Simulation summary

## orthorhombic Ti3Nb3Ge4 (titanium niobium germanide) (Amm2), neutral Ge vacancy (site 1 of 3), 40-site supercell
r2SCAN results
mean outward displacement of first-shell atoms from the defect site: -0.011 angstrom
greatest distance moved by any host atom: 0.154 angstrom

## Sc4SbS3 (P63/mmc), neutral Sc vacancy (next to 6 S), 48-atom cell, from the pure elements
PBEsol results
defect formation enthalpy ΔHf: 1.69 eV